Computed values

Rh [Fm-3m], Se on Rh's site at the intrinsic stacking fault on (111) by RPBE on r²SCAN geometries (remark: not checked against measurements) → segregation energy at the site closest to the fault plane (negative = bound) -0.135 eV